Calculated properties

crystal	symmetry	method	remark	result
Cs3KAu4	Pm-3m	PBEsol+D3	-	directionally averaged hole effective mass (harmonic mean) 0.255 mₑ
BiLaNa₂Se₄	#10	r²SCAN	-	directionally averaged hole effective mass (harmonic mean) 0.502 mₑ; highest Gamma-point phonon wavenumber of the calculated cell 180.1 cm⁻¹
AuBiNaRb	#40	GGA-PBEsol	doubtful	directionally averaged hole effective mass (harmonic mean) 0.373 mₑ
AlInLi₂S₄	#82	EV93	-	directionally averaged hole effective mass (harmonic mean) 0.977 mₑ
AlMg₃O₆Sc	#160	GAM	-	directionally averaged hole effective mass (harmonic mean) 1.330 mₑ
HgPbSSe	#156	optB86b-vdW	-	directionally averaged hole effective mass (harmonic mean) 0.570 mₑ
CaCu₂SSe₃Sn	#8	HSE03	doubtful	directionally averaged hole effective mass (harmonic mean) 0.613 mₑ
Al2NP	Pmc21	GGA-PBEsol	-	directionally averaged hole effective mass (harmonic mean) 0.440 mₑ; G_H 64.10 GPa; Hill Young's modulus E_H 164.7 GPa; polycrystalline Poisson's ratio ν (Hill average) 0.285; Vickers hardness (empirical model) 9.679 GPa